DFT results

zirconium titanium nitride (ZrTi6N7) (space group I4/mmm, #139) was studied in DFT-PBEsol, where its formation energy equals -1.9 eV per atom.
Within PET-OMAD-S (machine-learned potential), indium gallium scandium phosphide (In3GaSc2P6) (space group C222, #21) is found to have a formation energy of -0.4 eV per atom.
intermetallic TiHf5Zr3 (space group P-62m, #189) was studied in BLYP (remark: doubtful: it includes the strain energy of another functional's geometry), where its formation energy equals 0.1 eV per atom.
cobalt nickel germanide (Co3NiGe8) (space group C2, #5) was studied in DFT (r2SCAN), where its formation energy equals -0.1 eV per atom.
Within r2SCAN+SOC, Ge7SiZr4 (space group Cm, #8) is found to have a formation energy of -0.6 eV per atom.
Al2GaN2P (space group Cm, #8) was studied in DFT-PBEsol, where its formation energy equals -0.7 eV per atom.
cadmium zinc sulfide (Cd4ZnS5) (space group I-4, #82) was studied in hybrid DFT (HSE06) (remark: doubtful: it includes the strain energy of another functional's geometry), where its formation energy equals -0.8 eV per atom.
Within PET-MAD-S 1.6 (machine-learned potential), Al4As5In4N2P (space group Cm, #8) is found to have a formation energy of -0.4 eV per atom.
Nb3Zr3GeSi2 (space group P-62m) was studied in AM05 (remark: doubtful: it includes the strain energy of another functional's geometry), where its formation energy equals -0.5 eV per atom.
intermetallic MgLa4Cu (space group P4/mmm, #123) was studied in DFT-PBEsol, where its formation energy equals 0.0 eV per atom.
intermetallic Pt3RhAl4 (space group Im-3m, #229) was studied in RPA@r2SCAN, where its formation energy equals -1.0 eV per atom.
intermetallic SrPd5Bi2 (space group Immm, #71) was studied in DFT (r2SCAN), where its formation energy equals -0.4 eV per atom.
intermetallic LaY3Hf3 (space group Amm2, #38) was studied in MS0, where its formation energy equals 0.2 eV per atom.
Within r2SCAN+D3(BJ), intermetallic HfZrW4 (space group F-43m, #216) is found to have a formation energy of -0.1 eV per atom.
Within DFT (LDA), Mg8S6SeTe (space group I-42m, #121) is found to have a formation energy of -1.4 eV per atom.
Within RPA@r2SCAN, niobium tungsten carbide (Nb3WC4) (space group Fmm2, #42) is found to have a formation energy of -0.2 eV per atom.
Within hybrid DFT (HSE06), BrTe2ThTl (space group P2_1/m, #11) is found to have a formation energy of -1.3 eV per atom.
Within hybrid DFT (HSE06), LaNiO6I (space group P312) is found to have a formation energy of -1.6 eV per atom.
Sc3Ga2N5 (space group Immm) was studied in DFT-PBEsol, where its formation energy equals -1.2 eV per atom.
Within DFT (r2SCAN), TiCoAs (space group Pnma) is found to have a formation energy of -0.8 eV per atom.
Within DFT (r2SCAN), intermetallic Ta2Nb2Ir5 (space group Immm, #71) is found to have a formation energy of -0.6 eV per atom.
Within r2SCAN+rVV10, niobium rhenium selenide (Nb3ReSe8) (space group Cm, #8) (remark: doubtful: it includes the strain energy of another functional's geometry) is found to have a formation energy of -0.9 eV per atom.
Within r2SCAN+rVV10+SOC, F8Ge2Sn (space group C2/m, #12) is found to have a formation energy of -2.4 eV per atom.
MgCd3S2Te2 (space group Cm) was studied in DFT (r2SCAN), where its formation energy equals -0.8 eV per atom.